DFT results

formula, space group, method, remark, electron band mass [m_0]
ZnC4H4Se4, C2, r2SCAN, doubtful, 1.86